First-principles data

Ta$_2$MoSi$_2$C$_5$ (space group P3m1, no. 156) by DFT-PBEsol → N(E) within ~0.4 eV of E$_F$ 0.409 states/eV per atom
Ga2Sn4BiAs (space group Aem2) by DFT-PBEsol → N(E) within ~0.4 eV of E$_F$ 0.174 states/eV per atom, total-energy difference E − E(ordered I$\bar{4}$) 8.259 meV/atom
LiZrNiIn (space group P4$_2$22, no. 93) by HISS+SOC → N(E) within ~0.4 eV of E$_F$ 0.313 states/eV per atom
ZrPtGe (space group Pnma, no. 62) by OFR2 → N(E) within ~0.4 eV of E$_F$ 0.276 states/eV per atom
Au$_9$InSn$_2$ (space group P$\bar{6}$m2, no. 187) by WC → N(E) within ~0.4 eV of E$_F$ 0.322 states/eV per atom
FeCoPd$_4$Si$_{10}$ (space group C2/m, no. 12) by DFT-r2SCAN → N(E) within ~0.4 eV of E$_F$ 0.398 states/eV per atom, spin polarization near the Fermi level 2.53 %, maximum local spin moment 1.379 μB
Mg3HfTi2Ag6 (space group Cmmm), +2% uniaxial strain along [100] by SCAN → N(E) within ~0.4 eV of E$_F$ 0.568 states/eV per atom, spin polarization near the Fermi level 17.07 %, maximum local spin moment 1.000 μB
TiNbPt$_{14}$ (space group P$\bar{1}$, no. 2) by DFT-HSE06 → N(E) within ~0.4 eV of E$_F$ 0.577 states/eV per atom